Calculated properties

Q: What does HSE06 give for AgAuLaMg (R3m)?
A: The mean density of states in a window of roughly ±0.2 eV centred on EF is 0.628 states/eV per atom and the ⟨vF⟩ is 5.829 10⁵ m/s.

Q: What does PBEsol give for cubic BaMoO3 (-1% uniaxial strain parallel to [111])?
A: The mean density of states in a window of roughly ±0.2 eV centred on EF is 0.363 states/eV per atom, the strain energy is 0.996 meV/atom and the uniaxial stress σ (positive in tension) is -2.327 GPa.

Task: estimate the HSE06 result for Ag4GaPt2Si (P-6m2) (in the unit cell of Mg4Pt2GaSi).
Answer: mean density of states in a window of roughly ±0.2 eV centred on EF 0.374 states/eV per atom

Q: What does HSE06 give for MoNb4 (I4/m)?
A: The mean density of states in a window of roughly ±0.2 eV centred on EF is 0.956 states/eV per atom, the polycrystalline shear modulus in the Voigt-Reuss-Hill approximation is 28.18 GPa, the Hill-averaged Young's modulus is 80.66 GPa, the elastic tensor component C11 is 251.3 GPa, the elastic tensor component C12 is 169.2 GPa and the elastic tensor component C13 is 157.2 GPa.

Task: estimate the mBEEF result for TiAu4 (I4/m) (+2.4% biaxial strain in the (110) plane, other dimensions held) (remark: doubtful: the average over energy may be far from the value at the Fermi level itself, and can even change the other way).
Answer: mean density of states in a window of roughly ±0.2 eV centred on EF 0.602 states/eV per atom

Task: estimate the TM result for NPdZr2 (R-3m).
Answer: mean density of states in a window of roughly ±0.2 eV centred on EF 0.691 states/eV per atom and ⟨vF⟩ 3.160 10⁵ m/s

Task: estimate the BEEF-vdW result for AlBCd4Ir4 (C2/m) (in the unit cell of Ir4In4AlB).
Answer: mean density of states in a window of roughly ±0.2 eV centred on EF 0.363 states/eV per atom

Task: estimate the HSE06 result for Pd2AgSn (Fm-3m).
Answer: mean density of states in a window of roughly ±0.2 eV centred on EF 0.303 states/eV per atom and ⟨vF⟩ 11.90 10⁵ m/s

Task: estimate the HISS result for Ge2Ni3Ru (P4mm).
Answer: mean density of states in a window of roughly ±0.2 eV centred on EF 0.276 states/eV per atom

Task: estimate the vdW-DF2 result for PtAg3 (Pm-3m) (+1% uniaxial strain along [001]).
Answer: mean density of states in a window of roughly ±0.2 eV centred on EF 0.287 states/eV per atom, ⟨vF⟩ 9.819 10⁵ m/s, strain energy 0.343 meV/atom and uniaxial stress σ (positive in tension) 0.503 GPa

Q: What does TASK give for CHfInSc2 (P4/mmm) (+0.5% uniaxial strain parallel to [110])?
A: The mean density of states in a window of roughly ±0.2 eV centred on EF is 0.359 states/eV per atom.

Q: What does r2SCAN give for AuPd3W2 (Pmm2) (+0.8% uniaxial strain parallel to [001])?
A: The mean density of states in a window of roughly ±0.2 eV centred on EF is 0.510 states/eV per atom, the strain energy is 0.942 meV/atom and the uniaxial stress σ (positive in tension) is 2.421 GPa.